First-principles data

GdScO3 (Pnma), (121) surface by r2SCAN+rVV10 → surface energy per unit area 1.56 J/m^2
Zn₂GaBi₅ (Cm), (20-1) surface by r2SCAN+rVV10 → surface energy per unit area 0.41 J/m^2
Rb₂ZnSnS₄ (I-4), (101) surface by DFT-r2SCAN (remark: perhaps lowered by a distortion) → surface energy per unit area 0.32 J/m^2
Ga4GeSb2S (I-42m), (110) surface by r2SCAN+rVV10 → surface energy per unit area 0.68 J/m^2